DFT results

When Cd2ZnSSe2 in P3m1, #156 is calculated with PBEsol+D3(BJ), the formation energy is -0.55 eV/atom.
When BaAlGa2Si in I4mm, #107 is calculated with MS2 (remark: doubtful: it includes the strain energy of another functional's geometry), the formation energy is -0.31 eV/atom.
We ran r²SCAN+SOC on Cs4Br3I in Cmmm, #65 and found that its formation energy is -2.05 eV/atom.
When CaC2N2Se2 in C2/c is calculated with DFT-LDA, the formation energy is -0.34 eV/atom.
We ran HSE06 hybrid DFT on Rh5Al3 in Cmmm and found that its formation energy is -0.96 eV/atom.
When GaSc2AlN4 in Cm is calculated with MS2 (remark: doubtful: it includes the strain energy of another functional's geometry), the formation energy is -1.30 eV/atom.
We ran r²SCAN+rVV10 on HgZn4Se3Te2 in R3m, #160 and found that its formation energy is -0.57 eV/atom.
We ran RPA@r²SCAN on KYRuH6 in F-43m, #216 and found that its formation energy is -0.41 eV/atom.
We ran GGA-PBEsol on ZnCdSSe in Pmm2, #25 and found that its formation energy is -0.65 eV/atom.
We ran HSE06 hybrid DFT on InGa4As2N2Sb in Cm, #8 (remark: doubtful: it includes the strain energy of another functional's geometry) and found that its formation energy is -0.15 eV/atom.
When Ge2SSe2Te in P3m1, #156 is calculated with HSE06 hybrid DFT (remark: doubtful: it includes the strain energy of another functional's geometry), the formation energy is -0.05 eV/atom.
When AlIn3N4 in P-43m, #215 is calculated with HSE06 hybrid DFT, the formation energy is -0.27 eV/atom.
We ran HSE06 hybrid DFT on Zr2ZnN in Cmcm and found that its formation energy is -1.11 eV/atom.
When ScCoSi in P4/nmm, #129 is calculated with MS0, the formation energy is -0.74 eV/atom.
We ran r²SCAN+SOC on TaV2C2 in R-3m, #166 and found that its formation energy is -0.64 eV/atom.
We ran GGA-PBEsol on ZrTa2Nb2 in C2/m, #12 and found that its formation energy is 0.06 eV/atom.
We ran r²SCAN-L on Nb4InC2Se in P-6m2 and found that its formation energy is -0.61 eV/atom.
When TaMoSi in Ima2, #46 is calculated with HSE06 hybrid DFT (remark: doubtful: it includes the strain energy of another functional's geometry), the formation energy is -0.51 eV/atom.
When Hf3Cu2Zn in P4/mmm, #123 is calculated with LAK (remark: doubtful: it includes the strain energy of another functional's geometry), the formation energy is -0.10 eV/atom.
When Y4As3S in Cmmm is calculated with DFT-LDA (remark: doubtful: it includes the strain energy of another functional's geometry), the formation energy is -1.87 eV/atom.
We ran HSE06 hybrid DFT on In2Al2NAs3 in P-4m2, #115 and found that its formation energy is -0.27 eV/atom.
When InGaBP3 in Cm, #8 is calculated with r2SCAN meta-GGA, the formation energy is -0.27 eV/atom.
We ran HSE06+D3(BJ) on Ga2S2BrI in Pmm2, #25 and found that its formation energy is -0.84 eV/atom.
We ran GGA-PBEsol on aluminum niobate (AlNbO4) in Cmmm, #65 and found that its formation energy is -2.85 eV/atom.